SnPb5Te6 in #162 was studied in HSE06, where its modulus of rigidity (Hill average) equals 21.55 GPa, its E_Hill equals 54.97 GPa, its maximum zone-centre phonon frequency ω_max of the modelled cell equals 108.5 cm^-1, its alloy formation enthalpy from the P63/mmc parent compounds PbTe and SnTe equals 1.940 meV atom⁻¹, its Poisson's ratio (Voigt–Reuss–Hill average) equals 0.275 and its vL (polycrystal) equals 3.017 km/s.
SrCaIr4Ge4 in #65 was studied in HISS (remark: without LO-TO splitting), where its highest-frequency Γ mode without LO–TO splitting equals 272 cm^-1.
Within LDA, LuTi2Al2Ga2 in #44 (remark: doubtful: it includes the strain energy of another functional's geometry) is found to have a heat of formation of -0.50 eV per atom.
Within rVV10, Na2HgO2 in #139 (-1.5% uniaxial strain along [100]) is found to have a calculated smallest direct gap of 1.672 eV.
NaAgLi2ZrO4 in Cm was studied in PBEsol, where its mean clamped-ion dielectric constant equals 4.225 and its direction-averaged n(0) equals 2.055.
Within LDA, Pt3TeS2Se3 in #8 (-3% uniaxial strain along [010], other dimensions held) is found to have an average DOS within approximately ±0.2 eV of the Fermi level of 0.189 states/eV per atom.
IrRuPt2O8 in Immm was studied in LDA+SOC, where its calculated E_gap equals 0.00 eV.
In2Te5 in #12 (+0.75% uniaxial strain along [010]) was studied in r²SCAN+D3(BJ), where its ΔE vs. the undeformed cell equals 0.299 meV atom⁻¹ and its tension-positive uniaxial stress equals 0.367 GPa.
GaAl2P2As in #119 was studied in PBEsol, where its orientationally averaged effective hole mass (harmonic average) equals 0.257 mₑ, its modulus of rigidity (Hill average) equals 45.40 GPa, its E_Hill equals 114.8 GPa, its C11 equals 150.8 GPa and its C12 equals 31.90 GPa.
Within AM05, CdZn4SeTe4 in #160 is found to have a calculated smallest direct gap of 0.358 eV.
Within r²SCAN+SOC, WRu3Al2 in #123 (+2% biaxial strain in the (100) plane, other dimensions held) is found to have an average DOS within approximately ±0.2 eV of the Fermi level of 0.487 states/eV per atom and a mean in-plane normal stress in the tension-positive convention of 10.16 GPa.
In4AlPN4 in #44 was studied in rev-vdW-DF2 (remark: doubtful: it includes the strain energy of another functional's geometry), where its alloy formation enthalpy from the Imm2 parent compounds In4AlP5 and In4AlN5 equals 91.14 meV atom⁻¹.
In the lab, La2O3 (hexagonal, P-3m1) shows a density of 6.51 g/cm³ (X-ray). Within r²SCAN, La2O3 in Pnma is found to have a ρ_calc of 6.830 g cm⁻³, a ⟨dNN⟩ of 2.419 Å, a lattice parameter a of 6.304 Å, a lattice parameter b of 3.600 Å, a cell parameter along the c axis of 13.96 Å and an average distance from the La site to its first coordination shell of 2.571 Å.
Within SOGGA, Mg2Zn3S2Se3 in #160 is found to have a calculated smallest direct gap of 1.558 eV.
BaCa2C3N6 in #12 was studied in PBEsol, where its heat of formation equals -0.92 eV per atom.
Nb2Cu in #140 was studied in r²SCAN+rVV10, where its average DOS within approximately ±0.2 eV of the Fermi level equals 0.805 states/eV per atom.